Calculated properties

With r2SCAN meta-GGA, we obtain for RhLiNa2H4 (Cmcm) a Bader partial charge averaged over Na sites of 0.82 e, a Bader partial charge averaged over Li sites of 0.88 e, a Bader partial charge averaged over Rh sites of -0.51 e and a Bader partial charge averaged over H sites of -0.50 e.
Calculations on MgPb2O5 (Cmcm) with r2SCAN meta-GGA yield a Bader partial charge averaged over Pb sites of 2.14 e, a Bader partial charge averaged over Mg sites of 1.77 e and a Bader partial charge averaged over O sites of -1.21 e.
With r2SCAN meta-GGA, we obtain for Zr10MnBi5 (I422) a Bader partial charge averaged over Zr sites of 0.88 e, a Bader partial charge averaged over Mn sites of -0.97 e and a Bader partial charge averaged over Bi sites of -1.56 e.
With r2SCAN meta-GGA, we obtain for MoSi2-type Al2Os a Bader partial charge averaged over Os sites of -3.94 e and a Bader partial charge averaged over Al sites of 1.97 e.
With r2SCAN+rVV10, we obtain for Rb8I4Br3Cl (R-3m) a Bader partial charge averaged over Rb sites of 0.83 e, a Bader partial charge averaged over I sites of -0.81 e, a Bader partial charge averaged over Br sites of -0.84 e and a Bader partial charge averaged over Cl sites of -0.87 e.
Calculations on Ni5Y3Si (Imma) with r2SCAN meta-GGA yield a Bader partial charge averaged over Y sites of 1.58 e, a Bader partial charge averaged over Ni sites of -0.93 e and a Bader partial charge averaged over Si sites of -0.10 e.
With r2SCAN meta-GGA, we obtain for ThCN (C2/m) a Bader partial charge averaged over Th sites of 2.48 e, a Bader partial charge averaged over C sites of -0.74 e and a Bader partial charge averaged over N sites of -1.73 e.
Calculations on Sn3Pt2PdYbLa2 (Amm2) with r2SCAN meta-GGA yield a Bader partial charge averaged over La sites of 1.50 e, a Bader partial charge averaged over Yb sites of 1.46 e, a Bader partial charge averaged over Pd sites of -0.99 e, a Bader partial charge averaged over Pt sites of -1.57 e and a Bader partial charge averaged over Sn sites of -0.11 e.
Calculations on Au5As (Amm2) with r2SCAN meta-GGA yield a Bader partial charge averaged over Au sites of -0.04 e and a Bader partial charge averaged over As sites of 0.19 e.
Calculations on V2AuO6 (C2/c) with r2SCAN+U yield a Bader partial charge averaged over Au sites of 1.13 e, a Bader partial charge averaged over V sites of 2.29 e and a Bader partial charge averaged over O sites of -0.95 e.
Calculations on Sn3PtLa4 (Pmm2) with r2SCAN meta-GGA yield a Bader partial charge averaged over La sites of 1.39 e, a Bader partial charge averaged over Pt sites of -1.76 e and a Bader partial charge averaged over Sn sites of -1.26 e.
With r2SCAN meta-GGA, we obtain for triiron aluminide (P6_3/mmc) a Bader partial charge averaged over Fe sites of -0.44 e and a Bader partial charge averaged over Al sites of 1.32 e.
With r2SCAN meta-GGA, we obtain for ZnSr2Si3 (Fmmm) a Bader partial charge averaged over Sr sites of 1.34 e, a Bader partial charge averaged over Zn sites of -0.32 e and a Bader partial charge averaged over Si sites of -0.78 e.
With r2SCAN+rVV10, we obtain for BiPd2Te2 (P63/mmc) a Bader partial charge averaged over Bi sites of 0.59 e, a Bader partial charge averaged over Pd sites of -0.31 e and a Bader partial charge averaged over Te sites of 0.02 e.
With r2SCAN meta-GGA, we obtain for magnesium oxide (P6_3/mmc) a Bader partial charge averaged over Mg sites of 1.74 e and a Bader partial charge averaged over O sites of -1.74 e.
Calculations on Al2Ba3P4 (C2/c) with r2SCAN+rVV10 yield a Bader partial charge averaged over Ba sites of 1.36 e, a Bader partial charge averaged over Al sites of 2.10 e and a Bader partial charge averaged over P sites of -2.07 e.
Calculations on tetragonal Sn3Ru2 with r2SCAN meta-GGA yield a Bader partial charge averaged over Ru sites of -0.64 e and a Bader partial charge averaged over Sn sites of 0.42 e.
Calculations on ZnMg12Ca16 (Cm) with r2SCAN meta-GGA yield a Bader partial charge averaged over Ca sites of 1.11 e, a Bader partial charge averaged over Mg sites of -1.28 e and a Bader partial charge averaged over Zn sites of -2.32 e.
With r2SCAN+U, we obtain for spinel Mn3MgLi2O8 a Bader partial charge averaged over Li sites of 0.90 e, a Bader partial charge averaged over Mg sites of 1.75 e, a Bader partial charge averaged over Mn sites of 2.00 e and a Bader partial charge averaged over O sites of -1.19 e.
Calculations on LiNbO3-type nickel(II) titanate with r2SCAN+U yield a Bader partial charge averaged over Ni sites of 1.34 e, a Bader partial charge averaged over Ti sites of 2.37 e and a Bader partial charge averaged over O sites of -1.24 e.
Calculations on Rb2K3BaBr6 (C2/m) with r2SCAN+rVV10 yield a Bader partial charge averaged over Rb sites of 0.81 e, a Bader partial charge averaged over K sites of 0.83 e, a Bader partial charge averaged over Ba sites of 1.20 e and a Bader partial charge averaged over Br sites of -0.88 e.
With r2SCAN meta-GGA, we obtain for Sr3Mg4Ag4 (Immm) a Bader partial charge averaged over Sr sites of 1.31 e, a Bader partial charge averaged over Mg sites of 1.17 e and a Bader partial charge averaged over Ag sites of -2.16 e.
Calculations on Zn3Pd2Ni2 (R-3m) with r2SCAN meta-GGA yield a Bader partial charge averaged over Ni sites of -0.08 e, a Bader partial charge averaged over Pd sites of -0.49 e and a Bader partial charge averaged over Zn sites of 0.38 e.
Calculations on Cr4MnZnS8 (F-43m) with r2SCAN meta-GGA yield a Bader partial charge averaged over Zn sites of 0.98 e, a Bader partial charge averaged over Mn sites of 1.24 e, a Bader partial charge averaged over Cr sites of 1.43 e and a Bader partial charge averaged over S sites of -0.99 e.
Calculations on NaTl3Np2Te6 (C2/m) with r2SCAN+rVV10 yield a Bader partial charge averaged over Na sites of 0.85 e, a Bader partial charge averaged over Tl sites of 0.48 e, a Bader partial charge averaged over Np sites of 1.68 e and a Bader partial charge averaged over Te sites of -0.94 e.
With r2SCAN+U+rVV10, we obtain for Co(H2SeO3)2Cl2·2H2O (P2_1/c) a Bader partial charge averaged over Co sites of 1.42 e, a Bader partial charge averaged over H sites of 0.64 e, a Bader partial charge averaged over Se sites of 2.09 e, a Bader partial charge averaged over Cl sites of -0.70 e and a Bader partial charge averaged over O sites of -1.17 e.
Calculations on Li4FeNbPo2O12 (P1) with r2SCAN meta-GGA yield a Bader partial charge averaged over Li sites of 0.90 e, a Bader partial charge averaged over Fe sites of 1.93 e, a Bader partial charge averaged over Nb sites of 2.91 e, a Bader partial charge averaged over Po sites of 2.98 e and a Bader partial charge averaged over O sites of -1.20 e.
With r2SCAN meta-GGA, we obtain for CaPd5 (P6/mmm) a Bader partial charge averaged over Ca sites of 1.47 e and a Bader partial charge averaged over Pd sites of -0.29 e.
Calculations on FrBr4 (P2_1/c) with r2SCAN+rVV10 yield a Bader partial charge averaged over Fr sites of 0.86 e and a Bader partial charge averaged over Br sites of -0.22 e.
With r2SCAN+rVV10, we obtain for SnTl2As2S6 (P-3) a Bader partial charge averaged over Tl sites of 0.66 e, a Bader partial charge averaged over Sn sites of 1.66 e, a Bader partial charge averaged over As sites of 0.82 e and a Bader partial charge averaged over S sites of -0.77 e.
With r2SCAN+rVV10, we obtain for AgFrCl4 (C2/c) a Bader partial charge averaged over Fr sites of 0.89 e, a Bader partial charge averaged over Ag sites of 0.94 e and a Bader partial charge averaged over Cl sites of -0.46 e.
With r2SCAN meta-GGA, we obtain for Ga8Pd4Ca (I4/mmm) a Bader partial charge averaged over Ca sites of 1.39 e, a Bader partial charge averaged over Pd sites of -0.71 e and a Bader partial charge averaged over Ga sites of 0.18 e.